Calculated properties

At the r2SCAN level, (011)-twinned MnP-type NiSi with Ni replaced by Ru at the twin boundary (with 1.51 solute atoms per square nanometre) (remark: not checked against measurements) shows a segregation energy relative to the equivalent site in bulk NiSi (negative if bound), most stable site of -0.07 eV.